First-principles data

compound  space group  case  theory  DOS within ~0.4 eV of EF [states/eV per atom]
calcium indium oxide Ca3InO  Pm-3m  substitutional Na on the Ca site (Na_Ca), 8.33% Na substitution  PBEsol  0.510
CaPtGa intermetallic  P-6m2  neutral interstitial B (B_i), 36-atom supercell  HSE06  0.442